{"formula": "TiTaSe", "sg": "P4/nmm", "xc": "HSE06", "calculated electronic band gap [eV]": 0.00}